First-principles data

At the r2SCAN+rVV10 level, CaSb2O4 (C2/m) shows an average net Bader charge per Ca atom of 1.63 e, an average net Bader charge per Sb atom of 1.88 e and an average net Bader charge per O atom of -1.35 e.

At the r2SCAN meta-GGA level, TaNi2Rh (Amm2) shows an average net Bader charge per Ta atom of 1.47 e, an average net Bader charge per Ni atom of -0.35 e and an average net Bader charge per Rh atom of -0.78 e.

At the r2SCAN meta-GGA level, ZrRh6Ge4 (P-6m2) shows an average net Bader charge per Zr atom of 1.78 e, an average net Bader charge per Rh atom of -0.50 e and an average net Bader charge per Ge atom of 0.30 e.

At the r2SCAN meta-GGA level, Ba2Mg3In5 (Ibam) shows an average net Bader charge per Ba atom of 1.21 e, an average net Bader charge per Mg atom of 1.29 e and an average net Bader charge per In atom of -1.26 e.

According to r2SCAN meta-GGA, Ba2HfSnO6 (Fm-3m) has an average net Bader charge per Ba atom of 1.58 e, an average net Bader charge per Hf atom of 2.68 e, an average net Bader charge per Sn atom of 2.57 e and an average net Bader charge per O atom of -1.40 e.

At the r2SCAN meta-GGA level, HfPd9Cu2 (P4/mmm) shows an average net Bader charge per Hf atom of 1.88 e, an average net Bader charge per Pd atom of -0.28 e and an average net Bader charge per Cu atom of 0.30 e.

According to r2SCAN meta-GGA, Ta5Mn (Cmmm) has an average net Bader charge per Ta atom of 0.07 e and an average net Bader charge per Mn atom of -0.36 e.

According to r2SCAN meta-GGA, CaPd6Ag5 (Immm) has an average net Bader charge per Ca atom of 1.33 e, an average net Bader charge per Pd atom of -0.27 e and an average net Bader charge per Ag atom of 0.06 e.

At the r2SCAN+rVV10 level, C14H15N3 (Cc) shows an average net Bader charge per C atom of 0.17 e, an average net Bader charge per H atom of 0.10 e and an average net Bader charge per N atom of -1.33 e.

At the r2SCAN+rVV10 level, Rb2Au2TiS4 (P42/mcm) shows an average net Bader charge per Rb atom of 0.83 e, an average net Bader charge per Au atom of 0.03 e, an average net Bader charge per Ti atom of 1.72 e and an average net Bader charge per S atom of -0.86 e.

At the r2SCAN+U level, BaTi8O16 (I-4) shows an average net Bader charge per Ba atom of 1.73 e, an average net Bader charge per Ti atom of 2.31 e and an average net Bader charge per O atom of -1.26 e.

According to r2SCAN meta-GGA, Pd3ZnSb (P2_1/m) has an average net Bader charge per Pd atom of -0.31 e, an average net Bader charge per Zn atom of 0.44 e and an average net Bader charge per Sb atom of 0.49 e.

According to r2SCAN meta-GGA, Mg8PtSi2 (C2/m) has an average net Bader charge per Mg atom of 1.46 e, an average net Bader charge per Pt atom of -4.96 e and an average net Bader charge per Si atom of -3.35 e.

At the r2SCAN meta-GGA level, Fe2Ni (Immm) shows an average net Bader charge per Fe atom of 0.20 e and an average net Bader charge per Ni atom of -0.39 e.

According to r2SCAN meta-GGA, BaSrCeZrO6 (P-1) has an average net Bader charge per Ba atom of 1.56 e, an average net Bader charge per Sr atom of 1.63 e, an average net Bader charge per Ce atom of 2.32 e, an average net Bader charge per Zr atom of 2.64 e and an average net Bader charge per O atom of -1.36 e.

According to r2SCAN meta-GGA, Ca5CdPb3 (P6_3/mcm) has an average net Bader charge per Ca atom of 1.32 e, an average net Bader charge per Cd atom of -0.71 e and an average net Bader charge per Pb atom of -1.97 e.